First-principles data

MoO6Te (P21, no. 4), (10-2) facet
functional: r2SCAN+U
surface energy γ: 0.88 J/m2